Calculated properties

Rh3PtGa2 [Pmc21] was studied in DFT-r2SCAN, where its gallium 4p occupation number per atom equals 2.1 and its occupied Ga 4p band center relative to the Fermi level equals -4.11 eV.
La2Rh3Ga2 [Cmcm] was studied in DFT-r2SCAN, where its real part of the dielectric constant at a wavelength of 633 nm equals -1.4 and its imaginary part of the relative permittivity at 633 nm equals 24.
Zn2SiO4 [No. 121] was studied in DFT-HSE06, where its computed bandgap equals 4.62 eV. Measurements on Zn2SiO4 (willemite, R-3) find a band gap of 5.4 eV.
Cu5Pt6Ti [No. 65] was studied in DFT-r2SCAN, where its maximum ρλ over the transport axes equals 13.6 ×10⁻¹⁶ Ω m².